With DFT-HSE06, we obtain for a nearest-neighbor S$_{\mathrm{O}}$–Zr$_{\mathrm{Hf}}$ pair in m-HfO$_2$ (charge -1, spin 1/2, on the O site with 3 Hf at a mean 2.08 Å, about C1 symmetry, nucleus: Hf with 7 O at 2.05 to 2.25 Å, 3.3 Å from the atom with the most spin) (remark: hardly checked against measurements for such a metal; the isotropic part lacks core polarization) an A$_{iso}$(¹⁷⁷Hf) of 5.78 MHz and an axial part (A∥ − A$_{iso}$)/2 of the ¹⁷⁷Hf hyperfine tensor of -0.32 MHz.